We ran DFT-r2SCAN on an O atom (bonded to 4 Zn; 3.97 Å from the defect) at interstitial H (charge -1; as H on metal; nearest metals Zn at 1.7 Å, Zn at 1.8 Å, Ga at 3.0 Å, Ga at 3.1 Å and Ga at 3.1 Å) in amorphous Ga-Zn oxide (Ga:Zn = 1:1) (remark: not checked against measurements; a learned potential made the glass; usually not the lowest form at this charge; without the cell's charged background, about 0.2 eV higher per unit of positive charge; with the core hole its sign may differ) and found that its initial-state oxygen 1s core-electron binding energy minus its mean value in the film without defects is 0.17 eV and its ΔEB(O 1s, initial state) with respect to the same site in the defect-free cell is -0.27 eV.
We ran DFT-r2SCAN on an O atom (bonded to 1 In, 1 Ga and 1 Zn; 3.99 Å from the defect) at an O vacancy with one H 2.1 Å away (charge -1; as H on metal; the missing O was bonded to 2 In, 1 Ga and 1 Zn; the metals nearest to the vacant site are In at 1.3 Å, In at 2.1 Å, Ga at 2.3 Å, Zn at 2.7 Å and Ga at 3.4 Å) in InGaZnO4 (amorphous, quench rate = 3 K/ps) (remark: not checked against measurements; a learned potential made the glass; metals trap two of the electrons, and in HSE06 such forms are almost never as stable as charge +1; without the cell's charged background, about 0.2 eV higher per unit of positive charge; with the core hole its sign may differ) and found that its initial-state oxygen 1s core-electron binding energy minus its mean value in the film without defects is 0.07 eV and its ΔEB(O 1s, initial state) with respect to the same site in the defect-free cell is 0.07 eV.
We ran DFT-r2SCAN on an O atom (bonded to 1 In and 3 Zn; 2.74 Å from the defect) at an O vacancy (charge +2; the missing O was bonded to 2 In and 2 Zn; nearest metals In at 2.2 Å, Zn at 2.2 Å, In at 2.3 Å, Zn at 2.8 Å and Zn at 3.4 Å) in non-crystalline In-Zn oxide of metal composition In:Zn = 1:2 (remark: not checked against measurements; a learned potential made the glass; without the cell's charged background, about 0.2 eV higher per unit of positive charge; with the core hole its sign may differ) and found that its initial-state oxygen 1s core-electron binding energy minus its mean value in the film without defects is 0.22 eV and its ΔEB(O 1s, initial state) with respect to the same site in the defect-free cell is 0.27 eV.
When an O atom (bonded to 3 In and 2 Zn; 3.63 Å from the defect) at interstitial H (charge +1; as a hydroxyl; nearest metals Ga at 2.3 Å, Zn at 2.5 Å, Ga at 2.7 Å, In at 2.7 Å and Ga at 3.0 Å) in amorphous mixed oxide of indium, gallium and zinc in the atomic proportions 3:2:1 is calculated with DFT-r2SCAN (remark: not checked against measurements; a learned potential made the glass; without the cell's charged background, about 0.2 eV higher per unit of positive charge; with the core hole its sign may differ), the initial-state oxygen 1s core-electron binding energy minus its mean value in the film without defects is 0.04 eV and the ΔEB(O 1s, initial state) with respect to the same site in the defect-free cell is 0.14 eV.
We ran DFT-r2SCAN on an O atom (bonded to 3 In and 1 Ga; 3.69 Å from the defect) at interstitial H (charge +1; as a hydroxyl; nearest metals Zn at 2.5 Å, In at 2.5 Å, Ga at 2.7 Å, In at 2.7 Å and In at 2.9 Å) in amorphous In-Ga-Zn oxide (In:Ga:Zn = 2:1:1) (remark: not checked against measurements; a learned potential made the glass; includes a lasting rearrangement of the glass; without the cell's charged background, about 0.2 eV higher per unit of positive charge; with the core hole its sign may differ) and found that its initial-state oxygen 1s core-electron binding energy minus its mean value in the film without defects is 0.28 eV and its ΔEB(O 1s, initial state) with respect to the same site in the defect-free cell is 0.08 eV.
We ran DFT-r2SCAN on an O atom (bonded to 1 In and 2 Zn; 2.76 Å from the defect) at an O vacancy with one H 2.8 Å away (charge -1; as H on metal; the missing O was bonded to 3 In; the metals nearest to the vacant site are In at 1.9 Å, In at 2.0 Å, In at 2.5 Å, In at 3.1 Å and In at 3.2 Å) in amorphous In-Ga-Zn oxide (In:Ga:Zn = 4:2:3) (remark: not checked against measurements; a learned potential made the glass; metals trap two of the electrons, and in HSE06 such forms are almost never as stable as charge +1; without the cell's charged background, about 0.2 eV higher per unit of positive charge; with the core hole its sign may differ) and found that its initial-state oxygen 1s core-electron binding energy minus its mean value in the film without defects is -0.44 eV and its ΔEB(O 1s, initial state) with respect to the same site in the defect-free cell is 0.09 eV.
We ran DFT-r2SCAN on an O atom (bonded to 4 In; 3.98 Å from the defect) at interstitial H (charge -1; as H on metal; nearest metals Zn at 1.8 Å, In at 1.9 Å, In at 2.9 Å, In at 3.3 Å and In at 3.4 Å) in amorphous In-Ga-Zn oxide (In:Ga:Zn = 10:1:1) (remark: not checked against measurements; a learned potential made the glass; the structure isn't a minimum in HSE06; usually not the lowest form at this charge; without the cell's charged background, about 0.2 eV higher per unit of positive charge; with the core hole its sign may differ) and found that its initial-state oxygen 1s core-electron binding energy minus its mean value in the film without defects is -0.43 eV and its ΔEB(O 1s, initial state) with respect to the same site in the defect-free cell is -0.21 eV.
We ran DFT-r2SCAN on an O atom (neighbours In at 2.13 Å (which has 5 O), In at 2.21 Å (5 O), In at 2.22 Å (6 O), In at 2.23 Å (6 O)) in non-crystalline In-Zn oxide of metal composition In:Zn = 5:1 (defect-free, melt-quenched sample 7) (remark: not checked against measurements; a learned potential made the glass) and found that its initial-state oxygen 1s core-electron binding energy minus its mean value in the film without defects is 0.03 eV.